DFT results

crystal, space group, case, theory, remark, work function [eV]
monoclinic MgPd₃P(0 1 0) surface, "P2₁/m, #11", 3.9 Å slab, HSE06, -, 4.45
monoclinic NbPt₂Pd₆(0 0 1) surface, "C2/m, #12", 17.7 Å slab, r2SCAN+D3(BJ), -, 4.94
Zr2ZnAl, -, "(010) film, about 8 Å thick (on the ordered crystal's own axes), with Sn for the outermost Al", optB88-vdW, -, 3.10
AuSn4, -, "(010) film, about 12 Å thick, with Sb for the outermost Sn", SOGGA, -, 4.38
orthorhombic Ta₂W(1 1 0) surface, "Cmcm, #63", 9.4 Å slab, HISS, -, 3.67
Al₅Se₈, -, "(001) slab, roughly 10 Å in thickness, outermost Se sites occupied by Te", PBEsol, -, 5.37
SbSeCl, -, "Se-site I in a sheet, 1 out of 10", PBEsol, -, 4.71
tetragonal Ni₃Cu(1 1 0) surface, "P4/mmm, #123", 7.0 Å slab, vdW-DF-cx, -, 4.76
tetragonal LaPtAuAl₂(1 0 0) surface, "P4/nmm, #129", 4.4 Å slab, r2SCAN+SOC, -, 3.27
NiAu₂Zn₃, -, "(101) slab, approximately 9 Å thick, indexed in the unit cell of the ordered structure", HSE03, -, 4.28
Mn₄FePtNi₄, -, "(110) slab, slab thickness of about 9 Å, indexed in the ordered cell, Mn atoms nearest the surface replaced with Cr", HISS, -, 3.96
Ti₂Rh₃, -, "(001) slab, roughly 8 Å in thickness, outermost Rh sites occupied by Co", MS0, doubtful, 4.44